Relaxed structures from a DFT study of Mg on Al's site next to interstitial H in Al2O3 (C2/m); on the Al site with 6 O at a mean 1.93 Å

They can include metastable forms, forms that only their symmetry keeps from distorting, and reference structures, such as a clean host or a free molecule. Many lattices were held, and may come from another functional. Learned potentials proposed many of the starting structures, and made any amorphous part.

A supercell with the defect (75 Al, 1 H, 1 Mg and 114 O atoms, charge +1, net moment 1 μB), relaxed in HSE06:
191
Lattice="1.3533 11.64 -5.4554 -10.4556 5.82 -5.4297 3.1978 7.275 10.8979" pbc="T T T"
Al -8.517 17.44 -9.325
O -8.068 11.657 -7.565
O -8.034 14.574 -7.583
O -7.993 17.519 -7.63
Al -5.203 13.096 -7.073
Al -5.198 15.995 -7.069
O -4.281 11.643 -6.759
O -4.271 14.545 -6.773
Al -8.356 13.121 -6.456
Al -8.354 10.184 -6.429
Al -2.434 14.545 -6.449
Al -8.33 16.023 -6.447
O -6.529 10.3 -5.837
O -0.618 11.634 -5.822
O -6.509 13.132 -5.834
O -6.503 16.031 -5.828
O -6.502 18.927 -5.786
O -8.576 8.729 -5.088
O -2.602 10.188 -5.084
O -2.613 13.088 -5.077
O -8.492 14.567 -5.082
O -2.588 16.007 -5.077
O -8.499 11.646 -5.04
Mg -6.644 8.706 -4.534
Al -0.786 10.175 -4.463
Al -6.656 11.735 -4.548
Al -0.793 13.095 -4.46
Al -6.662 14.585 -4.453
Al -6.662 17.472 -4.433
Al -6.678 20.373 -4.405
O 1.05 10.156 -4.14
O -4.849 11.618 -4.096
O 1.041 13.092 -4.141
O -4.823 14.561 -4.13
O -4.818 17.475 -4.119
O -4.769 8.725 -4.021
Al -3.847 7.272 -3.808
Al -3.857 10.18 -3.81
Al -3.902 13.098 -3.826
Al -3.882 16.013 -3.831
O -6.949 4.342 -3.322
O -1.09 8.727 -3.316
O -1.082 11.636 -3.323
O -6.956 13.123 -3.332
O -1.083 14.552 -3.32
O -6.975 16.023 -3.314
O -6.986 18.917 -3.297
O -6.99 21.825 -3.293
O -6.957 10.313 -3.209
O -7.089 7.11 -3.136
H -7.996 6.803 -2.909
O -3.469 4.36 -2.125
O -3.464 7.266 -2.096
O -3.46 10.211 -2.103
O -3.486 13.104 -2.125
O -3.486 16.01 -2.124
O -3.481 18.916 -2.112
Al -0.666 5.828 -1.614
Al -0.657 8.748 -1.617
Al -0.673 11.651 -1.619
Al -6.575 13.115 -1.617
Al -0.681 14.555 -1.615
Al -6.574 16.014 -1.6
Al -0.673 17.458 -1.61
Al -6.574 18.915 -1.589
Al -6.587 21.821 -1.585
Al -6.473 7.262 -1.433
Al -6.533 10.218 -1.434
O 0.26 4.37 -1.326
O -5.591 5.789 -1.28
O 0.266 7.289 -1.321
O -5.607 8.753 -1.317
O 0.289 10.209 -1.348
O -5.616 11.672 -1.295
O 0.274 13.105 -1.343
O -5.637 14.561 -1.319
O 0.272 16.003 -1.336
O -5.635 17.464 -1.313
O -5.64 20.371 -1.313
Al -3.755 5.806 -0.976
Al -3.743 8.742 -0.982
Al -3.768 11.661 -0.974
Al 2.097 13.119 -0.992
Al -3.796 14.559 -0.985
Al -3.795 17.458 -0.981
Al -3.797 20.363 -0.98
O -1.967 2.906 -0.362
O -1.95 5.826 -0.354
O -1.94 8.745 -0.358
O -1.948 11.652 -0.359
O -7.858 13.085 -0.359
O -1.961 14.551 -0.363
O -1.959 17.458 -0.362
O -7.877 10.177 -0.315
O 1.963 11.654 0.331
O -3.944 7.29 0.382
O -3.943 10.189 0.38
O -3.945 13.096 0.379
O 1.952 14.548 0.353
O -3.947 16.003 0.378
O -3.95 18.912 0.379
O -3.948 21.818 0.371
Al -2.128 4.369 1.006
Al -2.11 7.281 1.01
Al -2.101 10.189 1.006
Al -8.031 11.645 1.032
Al -2.109 13.098 1.003
Al -2.115 16.002 1.005
Al -2.111 18.904 0.996
O -0.299 4.384 1.329
O -0.271 7.288 1.328
O -6.173 8.728 1.326
O -0.258 10.19 1.314
O -6.182 11.623 1.329
O -0.265 13.093 1.313
O -6.176 14.546 1.334
O -0.273 16.004 1.316
O -6.177 17.452 1.34
O -0.267 18.916 1.318
O -6.183 20.367 1.332
Al 0.607 2.916 1.582
Al 0.645 5.831 1.608
Al -5.223 7.28 1.643
Al 0.677 8.737 1.606
Al -5.229 10.181 1.635
Al 0.675 11.643 1.603
Al -5.248 13.087 1.619
Al 0.656 14.551 1.612
Al -5.237 15.999 1.63
Al 0.659 17.459 1.608
Al -5.248 18.911 1.623
Al -5.241 21.815 1.61
O -2.434 5.828 2.14
O -2.419 8.735 2.139
O -2.417 11.639 2.133
O -2.415 14.544 2.138
O -2.417 17.457 2.135
O -2.422 20.358 2.129
O 1.094 2.919 3.287
O 1.104 5.8 3.306
O 1.084 8.725 3.312
O -4.842 10.173 3.336
O 1.075 11.636 3.311
O -4.87 13.074 3.33
O 1.05 14.549 3.318
O -4.822 15.998 3.339
O 1.047 17.449 3.318
O 1.069 20.364 3.317
Al -2.011 8.719 3.845
Al -2.005 11.623 3.832
Al -2.029 14.524 3.849
Al -2.03 17.468 3.844
O -1.069 7.262 4.121
O -1.072 10.171 4.125
O -7.005 11.636 4.149
O -1.079 13.077 4.136
O -7.001 14.543 4.139
O -1.123 15.997 4.166
Al 0.766 10.182 4.45
Al 0.753 18.909 4.448
Al 0.748 4.366 4.456
Al 0.77 7.277 4.454
Al -5.165 11.623 4.456
Al 0.76 13.088 4.453
Al -5.161 14.54 4.467
Al 0.736 15.997 4.457
O -3.307 8.72 5.091
O 2.593 10.185 5.077
O -3.309 11.605 5.075
O 2.59 13.092 5.081
O -3.33 14.418 5.075
O 2.574 15.999 5.082
O 0.602 5.814 5.811
O 0.611 8.724 5.81
O 0.603 11.639 5.816
O 0.604 14.54 5.814
O -5.316 13.076 5.853
Al 2.441 8.734 6.441
Al -3.458 10.153 6.446
Al 2.436 11.638 6.446
Al -3.432 13 6.368
Al 2.433 14.548 6.44
O -1.616 10.182 6.774
O -1.63 13.107 6.807
Al -0.678 8.727 7.062
Al -0.683 11.639 7.068
O 2.121 7.274 7.574
O 2.126 10.183 7.577
O 2.124 13.097 7.579
Al 2.516 7.273 9.281
Al 2.525 10.186 9.287
